DFT results

When an added Al atom (bonded to 1 O at 1.81 Å and 3 N at 1.84 to 1.93 Å; 0.3 Å outside the electrode's outer plane) at Al on Ta's site (0.3 Å outside the electrode's outer plane) in a stack of monoclinic-phase HfO2(001) capacitor with TaN(001) electrodes is calculated with PBEsol ΔSCF on r²SCAN geometries (remark: atoms' shifts narrowly missed their lab check; one small model of the interface; the stack has a lower, rebuilt form; includes a wider rearrangement of the stack; the oxide's binding energies are probably too high), the core-level Al 2p binding energy (from the Fermi level, calibrated to one measured line) is 74.21 eV.